Calculated properties

SnPtS4 (P2/m, monoclinic)
functional: r2SCAN+rVV10
directional harmonic mean hole mass ⟨1/mh*⟩⁻¹: 0.505 m0

WSTe (P-3m1, trigonal)
functional: DFT-PBE
remark: doubtful: the gap is so narrow that the bands may be inverted
directional harmonic mean hole mass ⟨1/mh*⟩⁻¹: 0.652 m0

InGaS2 (R3m)
functional: LDA (VWN)
directional harmonic mean hole mass ⟨1/mh*⟩⁻¹: 0.247 m0

Tl3NbSe4 (I-43m, cubic)
functional: DFT-PBE
directional harmonic mean hole mass ⟨1/mh*⟩⁻¹: 0.724 m0

LiAgTa2O6 (R32, rhombohedral)
functional: DFT (LDA)
remark: doubtful
directional harmonic mean hole mass ⟨1/mh*⟩⁻¹: 1.784 m0

W2MoS3Se3 (Cm)
functional: PBE+D3(BJ)
directional harmonic mean hole mass ⟨1/mh*⟩⁻¹: 0.755 m0

In3AlGa2N6 (Cm)
functional: DFT-PBE
directional harmonic mean hole mass ⟨1/mh*⟩⁻¹: 0.289 m0

orthorhombic germanium selenide, sheet, N = 2 layers
functional: RPBE
remark: doubtful
directional harmonic mean hole mass ⟨1/mh*⟩⁻¹: 0.213 m0

ZnCdAl4O8 (F-43m, cubic)
functional: DFT-PBEsol
remark: doubtful
directional harmonic mean hole mass ⟨1/mh*⟩⁻¹: 0.888 m0

Hf2ZrS4Se2 (C2/m, monoclinic), sheet, N = 2 layers
functional: vdW-DF-cx
directional harmonic mean hole mass ⟨1/mh*⟩⁻¹: 0.213 m0

Sn2PtSSe5 (Cm, monoclinic)
functional: PBE+D3(BJ)
directional harmonic mean hole mass ⟨1/mh*⟩⁻¹: 0.225 m0

Ge3SiO8 (P2/m)
functional: optB88-vdW
directional harmonic mean hole mass ⟨1/mh*⟩⁻¹: 1.359 m0

GaBAl2N4 (Pm, monoclinic)
functional: DFT (r2SCAN)
directional harmonic mean hole mass ⟨1/mh*⟩⁻¹: 0.677 m0

MoW3S8 (R3m, rhombohedral), sheet, 1 ML
functional: r2SCAN+D3(BJ)
remark: doubtful
directional harmonic mean hole mass ⟨1/mh*⟩⁻¹: 0.430 m0

Ti2N2S (Cmc2_1, orthorhombic)
functional: DFT-PBE
remark: doubtful
directional harmonic mean hole mass ⟨1/mh*⟩⁻¹: 1.421 m0

lanthanum zirconate pyrochlore
functional: DFT-PBE
remark: doubtful
directional harmonic mean hole mass ⟨1/mh*⟩⁻¹: 0.811 m0